First-principles data

## α-AgF₂ in No. 61
DFT (r2SCAN) results
energy of formation: -1.3 eV per atom
experiment: formation enthalpy -354 kJ/mol (298.15 K)